First-principles data

## Ga2 La1 O6 Y1 (R32), pressure: 15 GPa
LDA results
calculated band gap: 4.20 eV

## Bi2 Pt2 Sr1 Zr1 (R3m)
PBEsol results
mean density of states in a window of roughly ±0.2 eV centred on E_F: 0.145 states/eV per atom

## Ge1 Si1 Ta1 (P4mm), same cell size and shape as WGeSi
r2SCAN results
mean density of states in a window of roughly ±0.4 eV centred on E_F: 0.245 states/eV per atom

## calcium difluoride (CaF2) (P4_2/mnm)
HSE06@PBE results
calculated band gap: 8.92 eV
observed: CaF2 (Fm-3m): band gap = 12.1 eV